Simulation summary

Within r²SCAN, substitutional Zn on the Cu site adjacent to an O monovacancy (Zn_Cu–V_O) in cuprite (Cu2O) (in its lowest form at each charge) (remark: the supercell may bias an open shell's anisotropy; not checked against measurements) is found to have a lowest (most negative or least positive) strain derivative of the formation energy among defect orientations, (001) biaxial tension, q = 0 of 30 meV/%, a (dE_f/dε_∥)_max over orientations, (001) biaxial strain, tension positive, q = 0 of 32 meV/%, a strain derivative of the defect formation energy for uniaxial stress along [110] (tensile strain positive), charge state 0, minimum over defect orientations of 4 meV/% and a highest slope of formation energy vs. tensile strain among defect orientations, uniaxial stress along [110], charge 0 of 10 meV/%.
Zn on Al's site in rhombohedral LaAlO3 (R-3c) (in its lowest form at each charge) was studied in DD-r2SCAN (remark: rough, as the host's stress is far from linear; the supercell may bias an open shell's anisotropy; not checked against measurements), where its strain derivative of the defect formation energy, dE_f/dε, for biaxial tension in the (001) plane, q = +1, EF at the VBM equals -196 meV/%, its strain sensitivity of the defect formation energy under [100] uniaxial tensile stress, signed minimum over orientations (q = +1, Fermi level at VBM) equals -80 meV/% and its upper limit over orientations of the formation energy vs. tensile strain slope, uniaxial stress along [100], charge +1, Fermi energy at the valence band edge equals -11 meV/%.
The Rh interstitial (Rh_i) in sapphire (Al2O3) (in its lowest form at each charge) was studied in r²SCAN (remark: the supercell may bias an open shell's anisotropy; not checked against measurements), where its strain derivative of the defect formation energy, dE_f/dε, for biaxial tension in the (001) plane, q = +1, EF at the VBM equals -282 meV/% and its dE^f/dε under [100] uniaxial tension, charge state +1, EF = EV equals -100 meV/%.
Substitutional Fe on the Ga site adjacent to substitutional Si on the Ga site (Fe_Ga–Si_Ga) in beta-Ga2O3 (in its lowest form at each charge) was studied in DD-r2SCAN (remark: the supercell may bias an open shell's anisotropy; not checked against measurements), where its strain derivative of the defect formation energy, dE_f/dε, for biaxial tension in the (001) plane, q = +1, EF at the VBM equals 35 meV/% and its dE^f/dε under [100] uniaxial tension, charge state +1, EF = EV equals -3 meV/%.
Cl on O's site next to interstitial F in monoclinic ZrO2 (P21/c) (in its lowest form at each charge) was studied in r²SCAN (remark: the supercell may bias an open shell's anisotropy; not checked against measurements), where its strain derivative of the defect formation energy, dE_f/dε, for biaxial tension in the (001) plane, q = -1, EF at the VBM equals -163 meV/% and its dE^f/dε under [100] uniaxial tension, charge state -1, EF = EV equals -57 meV/%.
Within r²SCAN, substitutional Si on the Y site adjacent to substitutional Zr on the Y site (Si_Y–Zr_Y) in cubic Y2O3 (in its lowest form at each charge) (remark: the supercell may bias an open shell's anisotropy; not checked against measurements) is found to have a lower bound over defect orientations of the formation energy change per unit tensile biaxial strain in the (001) plane, charge -1, Fermi level at VBM of -68 meV/%, a maximum dE_f/dε over defect orientations for biaxial tensile strain in the (001) plane, q = -1, EF at the VBM of 85 meV/%, a strain sensitivity of the defect formation energy under [110] uniaxial tensile stress, signed minimum over orientations (q = -1, Fermi level at VBM) of -45 meV/% and an upper limit over orientations of the formation energy vs. tensile strain slope, uniaxial stress along [110], charge -1, Fermi energy at the valence band edge of 98 meV/%.
Within r²SCAN, substitutional Ga on the Si site adjacent to substitutional N on the O site (Ga_Si–N_O) in low quartz (SiO2) (in its lowest form at each charge) (remark: the supercell may bias an open shell's anisotropy; depends on the cell's size; not checked against measurements) is found to have a strain derivative of the defect formation energy, dE_f/dε, for biaxial tension in the (001) plane, q = +1, EF at the VBM of -64 meV/%, a strain sensitivity of the defect formation energy under [100] uniaxial tensile stress, signed minimum over orientations (q = +1, Fermi level at VBM) of -93 meV/% and an upper limit over orientations of the formation energy vs. tensile strain slope, uniaxial stress along [100], charge +1, Fermi energy at the valence band edge of 63 meV/%.
Substitutional O on the F site adjacent to substitutional O on the F site (O_F–O_F) in alpha-CaF2 (in its lowest form at each charge) was studied in DD-r2SCAN (remark: the supercell may bias an open shell's anisotropy; not checked against measurements), where its lower bound over defect orientations of the formation energy change per unit tensile biaxial strain in the (001) plane, charge +1, Fermi level at VBM equals -116 meV/%, its maximum dE_f/dε over defect orientations for biaxial tensile strain in the (001) plane, q = +1, EF at the VBM equals -35 meV/%, its strain sensitivity of the defect formation energy under [110] uniaxial tensile stress, signed minimum over orientations (q = +1, Fermi level at VBM) equals -60 meV/% and its upper limit over orientations of the formation energy vs. tensile strain slope, uniaxial stress along [110], charge +1, Fermi energy at the valence band edge equals -4 meV/%.